Compound & Symmetry & Case & Theory & Remark & Result \\
\hline
B2 RhAl & Pm-3m & - & HSE06 & without LO-TO splitting & highest-frequency Γ mode without LO–TO splitting 284 cm-1 \\
Ga$_{3}$Sb$_{3}$Te$_{4}$Se$_{2}$ & #2 & lattice parameters set to Ga$_{3}$Bi$_{3}$Te$_{4}$Se$_{2}$ values & PET-OMAD-S (machine-learned potential) & - & lowest zone-centre optic mode frequency (negative when imaginary) -33.17 cm-1 \\
GeSi$_{7}$ & #156 & (10$\bar{1}$0) in-plane biaxial strain of -1.5%, no out-of-plane cell relaxation & r2SCAN & - & calculated band-gap energy 0.35 eV \\
Li$_{2}$CaPbBr$_{6}$ & #146 & - & LDA & doubtful: it includes the strain energy of another functional's geometry & E$_{form}$ -1.74 eV/atom \\